At the HISS level, the indium-vacancy pair (In(Hf)–V(O)) in m-HfO2 (3-fold Hf-coordinated O site, mean distance 2.08 Å, total magnetic moment 1 μB for q = 0 and 0 μB for q = -1) (remark: one charge is never the lowest (negative U); one vibration describes it poorly; the host also self-traps holes; such barriers missed their lab check, and real ones can be far lower) shows an Eb,p (classical, CC diagram, q = -1 before capture) of 1.59 eV and a Marcus barrier for hole capture in charge state -1 of 0.86 eV.